First-principles data

* YIrPdSi2 (I-4m2): r2SCAN interband ε2 (3 eV) 8.5, interband ε2 (5 eV) 7.6
* BiAl2Se4 (P4/nnc): r2SCAN+rVV10 mean electron effective mass 1.80 m_e
* C18H18Br2O10 (P-1): r2SCAN+rVV10 nearest neighbours (H–O) 0.98 Å, nearest neighbours (C–H) 1.08 Å, nearest neighbours (C–O) 1.26 Å, nearest neighbours (C–C) 1.37 Å, nearest neighbours (C–Br) 1.90 Å
* MgHfAu2 (Fm-3m): r2SCAN interband ε2 (0.5 eV) 37, interband ε2 (0.75 eV) 34, interband ε2 (1 eV) 28, interband ε2 (1.25 eV) 21, interband ε2 (1.5 eV) 10, interband ε2 (2 eV) 7.5
* RbCdF3 (R-3c): r2SCAN field gradient Vzz (F) 7.95 ×10²¹ V/m², field gradient's asymmetry (F) 0.01
* SrPtZnGa2 (I-4m2): r2SCAN unscreened plasma energy of free electrons 5.86 eV, least unscreened plasma energy over polarisations 5.54 eV, lowest plasmon 12.77 eV, plasmonic quality −ε1/ε2 at 633 nm 0.84, sunlight absorbed by an opaque piece 34 %, daylight through a 10 nm film 43 %
* BaPdPt (Imma): r2SCAN resistivity times mean free path along worst axis 67.2 ×10⁻¹⁶ Ω m²
* CsMnRhAs2 (I-4m2): HSE06 computed band gap 0.00 eV
* CeCuSbH (P3m1): r2SCAN volume 18.5 Å³/atom
* Mo2Pd3Pt4 (C2/m): r2SCAN resistivity times mean free path along worst axis 22.2 ×10⁻¹⁶ Ω m²
* Cu3GeSeS3 (Cm): r2SCAN volume 18.7 Å³/atom
* YAlSi (P-6m2): r2SCAN reflectance (450 nm) 47 %, reflectance (550 nm) 61 %, reflectance (633 nm) 60 %, reflectance (650 nm) 59 %